Computed values

monoclinic Cs$_2$BeAlTiO$_4$(AsO$_4$) in #4 | r2SCAN | mass density: 3.93 g/cm3 | energy relative to the most stable decomposition products: 13 meV/atom | E$_{coh}$ per atom: 5.36 eV/atom
rhombohedral NpB$_6$O$_{12}$ in #148 | r²SCAN+rVV10 | mean atomic volume: 11.0 Å^3/atom
tetragonal RhTaO$_4$ in #109 | HSE06 | magnetic moment per atom: 0.00 μ_B/atom
hexagonal SrBeGeO$_4$ in #173 | r2SCAN | magnetic moment per atom: 0.00 μ_B/atom